Calculated properties

## CsCl-type cobalt monosilicide (space group Pm-3m, no. 221), -3% biaxial strain in the (001) plane
r²SCAN-L results
cell volume per atom: 10.5 Å3/atom

## BaRhO₆Br (space group P312, no. 149)
GGA-PBEsol results
c13: 51.89 GPa
c33: 126.6 GPa
c44: 36.05 GPa
Voigt-Reuss-Hill Poisson ratio ν_VRH: 0.312
longitudinal sound speed in the polycrystalline material: 5.349 km s⁻¹
speed of sound (shear waves, polycrystal): 2.797 km s⁻¹

## Ag₃CoCu₆Al₂ (space group Cm, no. 8), on the lattice of Ru3CoCu6Al2
GGA-PBEsol results
density of electronic states g(E) within roughly 0.4 eV on either side of the Fermi level: 0.483 states/eV per atom
spin polarization near the Fermi level: -33.01 %
maximum spin magnetic moment on a single atom: 1.401 Bohr magnetons

## PtNi₄In (space group P-6m2, no. 187)
MS-B86bl results
remark: doubtful: it includes the strain energy of another functional's geometry
E_f: 0.06 eV atom⁻¹

## Ni₃PtCu (space group R3m, no. 160), at 2.5 GPa
GGA-PBEsol results
cell volume per atom: 11.7 Å3/atom

## PtCo₃Si₈ (space group Cmmm, no. 65)
LDA (VWN) results
computed energy band gap: 0.00 eV

## HfO₂ (hafnium dioxide) (space group Pmn2₁, no. 31), +2.25% shear strain between [100] and [010]
MVS results
remark: doubtful
hole effective mass (harmonic mean over directions): 2.986 m_0

## Rb2Ga2As2O (space group C2/m), on the lattice of Rb2In2As2O
DFT-LDA results
computed min. direct gap: 0.416 eV